DFT results

Within r2SCAN+SOC, monoclinic Ti3Ta2C4 (0 0 1) (C2/m) (slab thickness = 6.5 Å) is found to have an electron work function of 3.81 eV.
Within r2SCAN+D3(BJ), trigonal TaTi2SiC4 (11-20) (P3m1) (slab thickness = 4.9 Å) is found to have an electron work function of 3.92 eV.
Within HSE06, cubic HfIrCoIn (1 1 0) (F-43m) (slab thickness = 9.0 Å) (remark: doubtful) is found to have an electron work function of 4.21 eV.
A slab cut parallel to the (111) plane of Cr2Pt6B (thickness: approx. 14 Å, indexing: ordered cell, substitution: V for outermost Cr) was studied in HSE12, where its electron work function equals 5.61 eV.
tetragonal Au2Al (0 0 1) (I4_1/amd) (slab thickness = 5.7 Å) was studied in r²SCAN, where its electron work function equals 4.82 eV.
Within HSE06, the (110) surface of Y2AgSe (Cmcm) (11.7 Å film) is found to have an electron work function of 2.84 eV.
cubic YGa3 (1 1 1) (Pm-3m) (slab thickness = 14.6 Å) was studied in r2SCAN+rVV10, where its electron work function equals 4.11 eV.
Within r²SCAN, the point defect Sb_Se (site 2 of 3) in a sheet of PtSSe (1-in-9 replacement) (remark: doubtful) is found to have an electron work function of 5.50 eV.
The (10-11) surface of Au3In3Sb (R-3) (13.2 Å film) was studied in HSEsol, where its electron work function equals 4.30 eV.
Within LDA, the (10-10) surface of MgIn2As2 (P63/mmc) (10.5 Å film) is found to have an electron work function of 4.81 eV.
The (001) surface of Mg5In6Al (Immm) (20.4 Å film) was studied in PBEsol, where its electron work function equals 3.93 eV.
The (110) surface of Nb3MoRu2 (P4/mmm) (4.5 Å film) was studied in PBEsol, where its electron work function equals 4.43 eV.
Within PBEsol, a (11-20) film of Sc2SiS (about 7 Å thick ({110} on the underlying cubic axes), with Y for the outermost Sc) is found to have an electron work function of 3.59 eV.
Within HSE06, monoclinic HfTaNiSi2 (0 1 0) (C2/m) (slab thickness = 3.8 Å) is found to have an electron work function of 4.37 eV.
Within r2SCAN+SOC, cubic WN (1 1 0) (Pm-3m) (slab thickness = 12.5 Å) is found to have an electron work function of 3.76 eV. In experiments on WN (phase not stated), the work function is 5 eV (capacitor top electrode material).
The (110) surface of TaRuCoZn (F-43m) (16.9 Å film) was studied in BLYP, where its electron work function equals 3.97 eV.
The (10-11) surface of TiMo2 (P-3m1) (8.9 Å film) was studied in PBEsol, where its electron work function equals 3.96 eV.
Within PBEsol, the (100) surface of ScTiP (P4/nmm) (13.0 Å film) is found to have an electron work function of 3.72 eV.
The (001) surface of CaAuAl2 (Cmcm) (10.5 Å film) was studied in r²SCAN, where its electron work function equals 4.18 eV.
tetragonal HfTiN2 (0 0 1) (I4_1/amd) (slab thickness = 6.5 Å) was studied in LDA, where its electron work function equals 2.59 eV.
Within PBEsol, rhombohedral MnNiF6 (11-20) (R-3) (slab thickness = 7.4 Å) is found to have an electron work function of 7.99 eV.
tetragonal HfNb2Si2 (1 0 1) (P4/mbm) (slab thickness = 10.8 Å) was studied in r2SCAN+SOC, where its electron work function equals 3.68 eV.
orthorhombic TaNi5 (1 0 0) (Cmmm) (slab thickness = 5.4 Å) was studied in vdW-DF3-opt1, where its electron work function equals 4.87 eV.
Within HSE03, the (10-10) surface of Y3NiGa3Sn2 (P-62m) (6.2 Å film) (remark: doubtful) is found to have an electron work function of 3.61 eV.